1. adsorbate-free α-quartz SiO2(0001) slab capped by siloxane linkages, reaction N2H4 → NHNH2* + H* (dissociative adsorption), 1.44 nm² cell: rev-vdW-DF2//r2SCAN+rVV10 (remark: not checked against measurements) energy of adsorption of the unreacted species (exothermic taken as negative) -0.37 eV, reaction energy referenced to the separated reactants, for the most favorable site found -0.30 eV